Computed values

r²SCAN run on ScNb(BO3)2 (#148) finished: largest atom-resolved magnetic moment = 1.05 μB, volume magnetization μ0M = 0.00 T, min(E_non-FM) − EFM = -7 meV per magnetic atom
r²SCAN run on Ba3Mn4Cd2As4 (#139) finished: largest atom-resolved magnetic moment = 3.93 μB, volume magnetization μ0M = 0.00 T, absolute spin polarisation at the Fermi level = 0.00 %, min(E_non-FM) − EFM = -378 meV per magnetic atom
r²SCAN+U+rVV10 run on VMoF8 (#2) (remark: the magnetic order is undecided) finished: largest atom-resolved magnetic moment = 1.02 μB, volume magnetization μ0M = 0.00 T, min(E_non-FM) − EFM = -1 meV per magnetic atom
r²SCAN+U run on AgCo2O4 (#57) finished: largest atom-resolved magnetic moment = 1.07 μB, volume magnetization μ0M = 0.00 T, min(E_non-FM) − EFM = -11 meV per magnetic atom
r²SCAN+U+rVV10 run on NiIrCl5 (#12) finished: largest atom-resolved magnetic moment = 1.66 μB, volume magnetization μ0M = 0.00 T, min(E_non-FM) − EFM = -4.3 meV per magnetic atom
r²SCAN run on Sn2VO4 (#135) finished: largest atom-resolved magnetic moment = 0.83 μB, volume magnetization μ0M = 0.00 T, min(E_non-FM) − EFM = -12 meV per magnetic atom
r²SCAN+rVV10 run on SnIr2O7 (P21/c) finished: largest atom-resolved magnetic moment = 0.39 μB, volume magnetization μ0M = 0.00 T, min(E_non-FM) − EFM = -19 meV per magnetic atom
r²SCAN run on LuMnSiO5 (#15) finished: largest atom-resolved magnetic moment = 3.12 μB, volume magnetization μ0M = 0.00 T, min(E_non-FM) − EFM = -12 meV per magnetic atom
r²SCAN run on MnInSi (#129) finished: largest atom-resolved magnetic moment = 2.86 μB, volume magnetization μ0M = 0.00 T, absolute spin polarisation at the Fermi level = 0.00 %, min(E_non-FM) − EFM = -180 meV per magnetic atom
r²SCAN+U run on CoHf2O5 (Cmcm) finished: largest atom-resolved magnetic moment = 2.57 μB, volume magnetization μ0M = 0.00 T, min(E_non-FM) − EFM = -8 meV per magnetic atom
r²SCAN run on Y2NiSi2 (#12) finished: largest atom-resolved magnetic moment = 0.17 μB, volume magnetization μ0M = 0.08 T, absolute spin polarisation at the Fermi level = 37 %
r²SCAN run on Co3Ni4Pt (#47) finished: largest atom-resolved magnetic moment = 2.10 μB, absolute spin polarisation at the Fermi level = 61 %, min(E_non-FM) − EFM = 43 meV per magnetic atom
r²SCAN+U run on Cr2Si5O12 (#2) finished: largest atom-resolved magnetic moment = 2.93 μB, volume magnetization μ0M = 0.00 T, min(E_non-FM) − EFM = -322.7 meV per magnetic atom
r²SCAN run on MnZr3N5 (#83) finished: largest atom-resolved magnetic moment = 3.21 μB, volume magnetization μ0M = 0.00 T, min(E_non-FM) − EFM = -16 meV per magnetic atom
r²SCAN run on Sc4C3 (#139) (remark: the magnetic order is undecided) finished: largest atom-resolved magnetic moment = 0.10 μB, volume magnetization μ0M = 0.11 T, absolute spin polarisation at the Fermi level = 18 %
r²SCAN run on Fe3Se2S (Pmmn) finished: largest atom-resolved magnetic moment = 3.01 μB, volume magnetization μ0M = 0.00 T, min(E_non-FM) − EFM = -344.3 meV per magnetic atom
r²SCAN run on CrSn (#146) finished: largest atom-resolved magnetic moment = 3.65 μB, volume magnetization μ0M = 0.00 T, absolute spin polarisation at the Fermi level = 0.00 %, min(E_non-FM) − EFM = -155 meV per magnetic atom
r²SCAN+U run on Y2AgNiO5 (#143) (remark: the magnetic order is undecided) finished: largest atom-resolved magnetic moment = 1.66 μB, volume magnetization μ0M = 0.10 T, absolute spin polarisation at the Fermi level = 100 %, min(E_non-FM) − EFM = 0.0 meV per magnetic atom
r²SCAN+rVV10 run on LaYIrO5 (#4) (remark: the magnetic order is undecided) finished: largest atom-resolved magnetic moment = 0.52 μB, volume magnetization μ0M = 0.12 T, absolute spin polarisation at the Fermi level = 100 %, min(E_non-FM) − EFM = 1 meV per magnetic atom
r²SCAN run on NdYFe2B2 (#99) (remark: 4f moments left out; the magnetic order is undecided) finished: largest atom-resolved magnetic moment = 1.81 μB, volume magnetization μ0M = 0.39 T, absolute spin polarisation at the Fermi level = 26 %, min(E_non-FM) − EFM = 2.3 meV per magnetic atom
r²SCAN run on Mg2AlCr3O6(CO3)2 (#146) (remark: the magnetic order is undecided) finished: largest atom-resolved magnetic moment = 2.32 μB, volume magnetization μ0M = 0.18 T, min(E_non-FM) − EFM = -139.7 meV per magnetic atom
r²SCAN run on NbVP2S6 (#5) finished: largest atom-resolved magnetic moment = 2.12 μB, volume magnetization μ0M = 0.00 T
r²SCAN+rVV10 run on Fe2PdS4 (#35) finished: largest atom-resolved magnetic moment = 3.43 μB, volume magnetization μ0M = 0.18 T, absolute spin polarisation at the Fermi level = 90 %, min(E_non-FM) − EFM = -281 meV per magnetic atom
r²SCAN+rVV10 run on TcCCl7 (#2) finished: largest atom-resolved magnetic moment = 1.85 μB, volume magnetization μ0M = 0.00 T, min(E_non-FM) − EFM = -3 meV per magnetic atom
r²SCAN+rVV10 run on Al2NbVTe6 (#2) (remark: the magnetic order is undecided) finished: largest atom-resolved magnetic moment = 2.45 μB, volume magnetization μ0M = 0.00 T, absolute spin polarisation at the Fermi level = 0.00 %, min(E_non-FM) − EFM = -29 meV per magnetic atom
r²SCAN+rVV10 run on Ca2Y3Bi3 (#193) (remark: the magnetic order is undecided) finished: largest atom-resolved magnetic moment = 0.18 μB, volume magnetization μ0M = 0.08 T, absolute spin polarisation at the Fermi level = 26 %, min(E_non-FM) − EFM = 1.1 meV per magnetic atom
r²SCAN run on RuNb2O5 (P-1) (remark: the magnetic order is undecided) finished: largest atom-resolved magnetic moment = 0.11 μB, volume magnetization μ0M = 0.00 T, absolute spin polarisation at the Fermi level = 4 %, min(E_non-FM) − EFM = 0.0 meV per magnetic atom
r²SCAN run on Ta3Fe2Si (#227) finished: largest atom-resolved magnetic moment = 1.99 μB, volume magnetization μ0M = 0.00 T, absolute spin polarisation at the Fermi level = 0.00 %, min(E_non-FM) − EFM = -72 meV per magnetic atom
r²SCAN+rVV10 run on MnRu2Se5 (Pca21) finished: largest atom-resolved magnetic moment = 4.13 μB, volume magnetization μ0M = 0.00 T, min(E_non-FM) − EFM = -131 meV per magnetic atom
r²SCAN+rVV10 run on Y2ZnNiSe5 (#6) (remark: the magnetic order is undecided) finished: largest atom-resolved magnetic moment = 1.45 μB, volume magnetization μ0M = 0.00 T, min(E_non-FM) − EFM = 0.0 meV per magnetic atom
r²SCAN run on Sc3MoN5 (C2/m) finished: largest atom-resolved magnetic moment = 0.27 μB, volume magnetization μ0M = 0.00 T, absolute spin polarisation at the Fermi level = 0.00 %, min(E_non-FM) − EFM = -5 meV per magnetic atom
r²SCAN run on V2CrH6 (Immm) finished: largest atom-resolved magnetic moment = 2.34 μB, volume magnetization μ0M = 0.00 T, absolute spin polarisation at the Fermi level = 0.00 %